First-principles data

We ran HSE06-D3//r2SCAN+rVV10 on H2O2 adsorbed on Si(111), with one CH3 on each top Si atom (coverage 0.87 per nm², reacted: split into OH2 (unbound) and O (on Si), 1 O-O and 1 O-H bonds opened and 1 O-H bond formed) (remark: not checked against measurements; other products may be lower) and found that its reactive adsorption energy from the gas (negative if exothermic) is -4.30 eV.